Compound; Symmetry; Method; Remark; Conduction-band effective mass [m0]
BaBi2O2S3Sr; Cm, monoclinic; OFR2; doubtful; 0.48
Cl6PRb; C2/m, monoclinic; HSE06; -; 0.97
Al3As2P; P3m1, trigonal; PBEsol; -; 0.31
AuCuGeS4Zn; I-4, tetragonal; LDA; -; 0.07
PbSn4Te5; C2/m; r²SCAN; doubtful: the gap is so narrow that the bands may be inverted; 0.12
MgTlAsCl6; P312; mBJ; -; 2.59
Hf2ZrS2Se4; C2/m; HSE06+D3(BJ); doubtful; 0.48
BaHfN2; I-42d, tetragonal; PBEsol; -; 0.35